Simulation summary

| Formula | Symmetry | Theory | Shear modulus [GPa] | Young's modulus [GPa] |
|---|---|---|---|---|
| Zr3AlC | Cmcm | PBEsol | 84 | 207 |